surface-fluorinated (-111)-oriented monoclinic HfO2 (fluorine areal density 18.3 nm⁻²), surface Hf atom (bonded to 3 O and 4 F, and to N of the adsorbate; 2.2 Å below the adsorbate-free surface's top heavy atom) beside intact adsorbed benzotriazole, coverage = 0.76/nm2
functional: PBEsol ΔSCF on r2SCAN+rVV10 geometries
remark: its lab check passed, but had no case like this; the surface is metastable, as it has a lower form; its calibration, in a metal, may not carry over; a bond of the surface opens; less sure for a transition metal in a compound
BE(Hf 4f7/2) relative to E_vac of the surface prior to adsorption (single-line experimental calibration): 23.99 eV